Task: estimate the rev-vdW-DF2 result for monoclinic SnNa2GeF6 (No. 6).
Answer: computed bandgap 3.80 eV

Q: What does hybrid DFT (HSE06) give for monoclinic AgTeO3 (No. 11)?
A: The computed bandgap is 2.79 eV.

Task: estimate the r2SCAN+rVV10 result for monoclinic Bi2Si2O5 (No. 5).
Answer: computed bandgap 0.81 eV

Q: What does DFT (r2SCAN) give for Tl3VO4 (I-42m)?
A: The computed bandgap is 0.67 eV.

Q: What does r2SCAN+rVV10 give for monoclinic Fe2OI4 (No. 12)?
A: The computed bandgap is 1.13 eV.

Q: What does DFT (r2SCAN) give for tetragonal MnLaSiF (No. 129)?
A: The computed bandgap is 0.00 eV.

Task: estimate the DFT (r2SCAN) result for rhombohedral Ni4MgLi3O8 (No. 166).
Answer: computed bandgap 0.00 eV

Task: estimate the r2SCAN+U+rVV10 result for monoclinic VCrI2Br2 (No. 15).
Answer: computed bandgap 1.41 eV

Task: estimate the DFT (PBE) result for orthorhombic Mo2VTiHf2 (No. 17).
Answer: computed bandgap 0.00 eV

Task: estimate the hybrid DFT (HSE06) result for trigonal ThK2I6 (No. 162).
Answer: computed bandgap 4.26 eV

Task: estimate the optB86b-vdW result for monoclinic ZrTeBr6 (No. 5).
Answer: computed bandgap 1.16 eV

Q: What does hybrid DFT (HSE06) give for rhombohedral ErCl3 (No. 155) (remark: 4f levels left out)?
A: The computed bandgap is 5.74 eV.

Q: What does DFT (r2SCAN) give for monoclinic Co2Fe2KAs4 (No. 10)?
A: The computed bandgap is 0.00 eV.

Task: estimate the DFT (r2SCAN) result for beta-Pd2As.
Answer: computed bandgap 0.00 eV
Measurements on Pd2As (P-62m) find a band gap of 0 eV (Fe2P type (C22), a metal, no gap).

Task: estimate the DFT (PBE) result for cubic SnAlTa6 (No. 200).
Answer: computed bandgap 0.00 eV

Q: What does hybrid DFT (HSE06) give for tetragonal ThPb2XeO4 (No. 123)?
A: The computed bandgap is 3.15 eV.